Formula & Space group & Case & Method & Result & experiment \\
\hline
MgCdTe2 & P3m1 & - & DFT-PBE & unit cell dimension a 4.643 Å; c 7.577 Å; ρ 4.600 g/cm^3; average nearest-neighbor distance 2.833 Å; min. Mg–1NN distance 2.823 Å; largest Mg–ligand distance in the first coordination shell 2.827 Å & - \\
LiGaS2 & Pmn21 & - & DFT-PBEsol & unit cell dimension a 3.803 Å; cell parameter along the b axis 7.951 Å; c 5.363 Å; ρ 2.883 g/cm^3; average nearest-neighbor distance 2.261 Å & LiGaS2 (Pna21): density = 2.94 g/cm³ (calculated X-ray density) \\
α-SnO & P4/nmm & +2% biaxial strain in the (001) plane & rVV10 & unit cell dimension a 3.968 Å; c 4.851 Å; ρ 5.857 g/cm^3; average nearest-neighbor distance 2.287 Å; min. O–1NN distance 2.287 Å; largest O–ligand distance in the first coordination shell 2.287 Å & unstrained SnO (P4/nmm): density = 6.53 g/cm³ (specific gravity); unstrained SnO (litharge type (B10), P4/nmm): a = 3.802, c = 4.836 Å (299 K) \\
CoCu & R-3m & - & DFT-PBEsol & unit cell dimension a 2.458 Å; c 12.44 Å; ρ 9.374 g/cm^3; average nearest-neighbor distance 2.458 Å & - \\
delafossite copper indium oxide & - & (0001) biaxial strain, ε = +2% & DFT-PBE & unit cell dimension a 3.415 Å; c 17.27 Å; ρ 6.011 g/cm^3; average nearest-neighbor distance 1.940 Å; min. In–1NN distance 2.225 Å; largest In–ligand distance in the first coordination shell 2.225 Å & unstrained CuInO2 (delafossite, R-3m): a = 3.292, c = 17.388 Å \\
Cd4Mg3ZnTe8 & I-4m2, tetragonal & at 1.5 GPa & DFT-PBEsol & unit cell dimension a 9.000 Å; c 12.62 Å; ρ 5.227 g/cm^3; average nearest-neighbor distance 2.713 Å; min. Zn–1NN distance 2.636 Å; largest Zn–ligand distance in the first coordination shell 2.636 Å & - \\
PbSnO2 & P4/nmm & -1.6% biaxial strain in the (001) plane & PBE+D3(BJ) & unit cell dimension a 3.869 Å; c 10.01 Å; ρ 7.937 g/cm^3; average nearest-neighbor distance 2.278 Å; min. Pb–1NN distance 2.303 Å; largest Pb–ligand distance in the first coordination shell 2.303 Å & - \\
Li16TaNbP8O & R3, rhombohedral & (0001) biaxial strain, ε = +1% & DFT-PBEsol & unit cell dimension a 7.082 Å; c 29.66 Å; ρ 2.509 g/cm^3; average nearest-neighbor distance 2.343 Å; min. Nb–1NN distance 2.355 Å; largest Nb–ligand distance in the first coordination shell 2.370 Å & - \\
Ag2Cu3InSn2 & Pm & -1% uniaxial strain along [010] & DFT-PBE & unit cell dimension a 5.205 Å; cell parameter along the b axis 4.352 Å; c 6.745 Å; ρ 8.401 g/cm^3; average nearest-neighbor distance 2.701 Å; min. Sn–1NN distance 2.726 Å & - \\
Zn2Ni3O5 & R-3m & no spin & DFT-PBE & unit cell dimension a 3.005 Å; c 36.42 Å; ρ 6.767 g/cm^3; average nearest-neighbor distance 2.108 Å & - \\
HfNb3O8 & Immm & - & DFT-r2SCAN & unit cell dimension a 6.056 Å; cell parameter along the b axis 6.815 Å; c 6.965 Å; ρ 6.761 g/cm^3; average nearest-neighbor distance 2.022 Å; min. Hf–1NN distance 2.087 Å & - \\
CsNa7Fe2O6 & C2/m, monoclinic & - & PBE+U & unit cell dimension a 11.13 Å; cell parameter along the b axis 4.430 Å; c 11.03 Å; β angle of the conventional unit cell 90.30 deg & - \\
Zr4Al2CN & P-3m1 & +2.4% biaxial strain in the (0001) plane & DFT-PBEsol & unit cell dimension a 3.343 Å; c 14.11 Å; ρ 5.409 g/cm^3; average nearest-neighbor distance 2.462 Å; min. Zr–1NN distance 2.276 Å; largest Zr–ligand distance in the first coordination shell 2.295 Å & - \\
YNiF6 & P4_2/mcm, tetragonal & - & PBE+U & unit cell dimension a 4.816 Å; c 8.445 Å & - \\
InAlN2 & P3m1 & - & DFT-PBEsol & unit cell dimension a 3.315 Å; c 10.85 Å; ρ 5.460 g/cm^3; average nearest-neighbor distance 1.972 Å; min. In–1NN distance 2.091 Å; largest In–ligand distance in the first coordination shell 2.188 Å & - \\
CaFe2B2O7 & R-3c, rhombohedral & - & PBE+U & unit cell dimension a 5.000 Å; c 48.56 Å & - \\
ZrCuPb & P6_3/mmc, hexagonal & (0001) biaxial strain, ε = +2.4% & DFT-PBE & unit cell dimension a 4.700 Å; c 6.370 Å; ρ 9.864 g/cm^3; average nearest-neighbor distance 2.858 Å; min. Cu–1NN distance 2.714 Å; largest Cu–ligand distance in the first coordination shell 2.714 Å & - \\
W2AlN3 & Immm, orthorhombic & at 16 GPa & DFT-PBEsol & unit cell dimension a 2.788 Å; cell parameter along the b axis 4.104 Å; c 9.481 Å; ρ 13.37 g/cm^3; average nearest-neighbor distance 2.001 Å; min. W–1NN distance 2.093 Å & - \\
LiAsCr4O8 & I-4m2, tetragonal & - & DFT-PBEsol & unit cell dimension a 5.968 Å; c 8.170 Å; ρ 4.770 g/cm^3; average nearest-neighbor distance 1.977 Å; min. Li–1NN distance 1.982 Å; largest Li–ligand distance in the first coordination shell 1.982 Å & - \\
Nb2W2SSe7 & Pm, monoclinic & (001) biaxial strain, ε = +1% & PBE+D3(BJ) & unit cell dimension a 5.835 Å; cell parameter along the b axis 3.372 Å; c 12.49 Å; ρ 7.688 g/cm^3; average nearest-neighbor distance 2.518 Å; min. Se–1NN distance 2.534 Å & - \\
Ga5NP2As2 & R3m, rhombohedral & - & DFT-r2SCAN & unit cell dimension a 3.802 Å; c 46.49 Å; ρ 4.918 g/cm^3; average nearest-neighbor distance 2.261 Å & - \\
titanium monosilicide (TiSi) & F-43m, cubic & at 12 GPa & DFT-PBEsol & unit cell dimension a 5.451 Å; ρ 3.115 g/cm^3; average nearest-neighbor distance 2.360 Å; average of the 4 shortest interatomic distances from the Ti site 2.360 Å & TiSi (FeB type, Pnma) at ambient pressure: density = 4.34 g/cm³ \\
NaLi5Sb2 & P3m1 & - & DFT-PBEsol & unit cell dimension a 4.725 Å; c 8.676 Å; ρ 2.981 g/cm^3; average nearest-neighbor distance 2.763 Å & - \\
AlBN2 & P-6m2, hexagonal & - & rev-vdW-DF2 & unit cell dimension a 2.880 Å; c 6.330 Å; ρ 2.404 g/cm^3; average nearest-neighbor distance 1.663 Å & - \\